DFT results

Compound & Case & Method & Remark & Result \\
\hline
Ru(c-CCH2CH2CHCHCH2CH2CH)(CH2CHCH2)2* → Ru(CH2CHCH2)2* + c-CCH2CH2CHCHCH2CH2CH* on Ru(0001) & - & rev-vdW-DF2 & this method puts whole depositions too far uphill & reaction energy with each species adsorbed separately -0.56 eV \\
bare Mo(110) surface & reaction [O]* + Mo(CO)6 → [O]Mo(CO)5* + CO at a full inhibitor layer of CF3COOH (bound by CF3COOH → C2OF3* + O* + ½ H2; 3.9 per nm²), less one molecule per cell,, slab cell with a surface area of 1.54 nm² & rev-vdW-DF2//r²SCAN+rVV10 & not checked against measurements & ΔE_r for forming the adsorbed products from the non-interacting reactants 0.27 eV; reaction energy between isolated reactants and isolated products 0.80 eV \\